DFT results

Calculations on double perovskite strontium aluminum tantalate [Fm-3m] (uniaxial [110] strain of +2%, laterally clamped) with HSE06 yield an optical absorption threshold at 10 per micron of 5.461 eV, an optical reflectance for 589 nm light of 11.61 %, a n(589 nm) of 2.034, an extinction coefficient at 589 nm of 0.000, a n(193 nm) of 2.088 and an extinction coefficient at 193 nm of 1.616.
With mTASK, we obtain for Al2In3AsSb4 [Imm2] an optical absorption threshold at 10 per micron of 2.108 eV, an optical reflectance for 589 nm light of 32.02 %, a n(589 nm) of 3.541, an extinction coefficient at 589 nm of 0.465, a n(193 nm) of 1.397 and an extinction coefficient at 193 nm of 2.518.
With HSE06, we obtain for beta-plumbous oxide [Pbcm] an optical absorption threshold at 10 per micron of 3.501 eV, an optical reflectance for 589 nm light of 19.69 %, a n(589 nm) of 2.595, an extinction coefficient at 589 nm of 0.000, a n(193 nm) of 1.882 and an extinction coefficient at 193 nm of 1.552. Experiment gives PbO (Pbcm) a refractive index of 2.51 (massicot, at 589 nm).
With N12-SX, we obtain for Al2Ga2NAs3 [P-4m2] (biaxially strained by +2.25% in the (001) plane, cell otherwise fixed) an optical absorption threshold at 10 per micron of 2.151 eV, an optical reflectance for 589 nm light of 31.67 %, a n(589 nm) of 3.528, an extinction coefficient at 589 nm of 0.385, a n(193 nm) of 1.914 and an extinction coefficient at 193 nm of 2.916.
With evGW@r2SCAN, we obtain for CI4 (tetraiodomethane) [I-42m] an optical absorption threshold at 10 per micron of 4.575 eV, an optical reflectance for 589 nm light of 11.46 %, a n(589 nm) of 2.023, an extinction coefficient at 589 nm of 0.000, a n(193 nm) of 2.345 and an extinction coefficient at 193 nm of 0.315.
Calculations on BN [F-43m] with revTPSS yield an optical absorption threshold at 10 per micron of 9.139 eV, an optical reflectance for 589 nm light of 13.66 %, a n(589 nm) of 2.172, an extinction coefficient at 589 nm of 0.000, a n(193 nm) of 2.448 and an extinction coefficient at 193 nm of 0.000. When BN (F-43m) is measured, the refractive index is 2.1 (zincblende).
Calculations on Sc2MnTeO8 [Cmmm] (spins ferromagnetic) with HSE06 yield an optical absorption threshold at 10 per micron of 3.607 eV, an optical reflectance for 589 nm light of 15.01 %, a n(589 nm) of 2.265, an extinction coefficient at 589 nm of 0.000, a n(193 nm) of 2.075 and an extinction coefficient at 193 nm of 0.945.
With r2SCAN+D3(BJ), we obtain for C5N4 [R3c] ((11-20) plane strained biaxially by +1%) an optical absorption threshold at 10 per micron of 6.452 eV, an optical reflectance for 589 nm light of 7.478 %, a n(589 nm) of 1.753, an extinction coefficient at 589 nm of 0.000, a n(193 nm) of 2.637 and an extinction coefficient at 193 nm of 0.131.
Calculations on SeO2 (selenious anhydride) [Pmc21] (biaxially strained by +1.5% in the (100) plane, cell otherwise fixed) with HSE06+D3 yield an optical absorption threshold at 10 per micron of 5.688 eV, an optical reflectance for 589 nm light of 9.519 %, a n(589 nm) of 1.892, an extinction coefficient at 589 nm of 0.000, a n(193 nm) of 2.357 and an extinction coefficient at 193 nm of 0.877. As measured, unstrained SeO2 (P42/mbc) has a refractive index of 1.76 (at 589 nm).
Calculations on Sr2OTe [P4/nmm] (at 2 GPa) with evGW0@r2SCAN yield an optical absorption threshold at 10 per micron of 4.465 eV, an optical reflectance for 589 nm light of 13.83 %, a n(589 nm) of 2.184, an extinction coefficient at 589 nm of 0.000, a n(193 nm) of 2.401 and an extinction coefficient at 193 nm of 1.402.
Calculations on SnGa2ZnO6 [R3] with HSE06 yield an optical absorption threshold at 10 per micron of 5.217 eV, an optical reflectance for 589 nm light of 9.665 %, a n(589 nm) of 1.902, an extinction coefficient at 589 nm of 0.000, a n(193 nm) of 2.134 and an extinction coefficient at 193 nm of 0.276.
Calculations on HgMg5S4Se2 [P3m1] ((11-20) plane strained biaxially by -4.5%) with MGGAC yield an optical absorption threshold at 10 per micron of 4.213 eV, an optical reflectance for 589 nm light of 14.30 %, a n(589 nm) of 2.216, an extinction coefficient at 589 nm of 0.005, a n(193 nm) of 2.847 and an extinction coefficient at 193 nm of 0.771.
With PBEsol, we obtain for AuAl3In2Se8 [P-4] (on the lattice of AgAl3In2Se8) an optical absorption threshold at 10 per micron of 2.231 eV, an optical reflectance for 589 nm light of 29.09 %, a n(589 nm) of 3.290, an extinction coefficient at 589 nm of 0.392, a n(193 nm) of 1.889 and an extinction coefficient at 193 nm of 2.230.
Calculations on Pb3Zn2S3Se2 [R-3m] with HSE06 yield an optical absorption threshold at 10 per micron of 2.008 eV, an optical reflectance for 589 nm light of 43.89 %, a n(589 nm) of 4.813, an extinction coefficient at 589 nm of 0.722, a n(193 nm) of 1.136 and an extinction coefficient at 193 nm of 1.928.
With r2SCAN, we obtain for Cu3NbSe3Te [R3m] an optical absorption threshold at 10 per micron of 2.135 eV, an optical reflectance for 589 nm light of 36.48 %, a n(589 nm) of 4.011, an extinction coefficient at 589 nm of 0.388, a n(193 nm) of 1.892 and an extinction coefficient at 193 nm of 1.497.
With r2SCAN, we obtain for TiCdCl6 [R-3] an optical absorption threshold at 10 per micron of 2.411 eV, an optical reflectance for 589 nm light of 21.56 %, a n(589 nm) of 2.734, an extinction coefficient at 589 nm of 0.004, a n(193 nm) of 1.385 and an extinction coefficient at 193 nm of 1.063.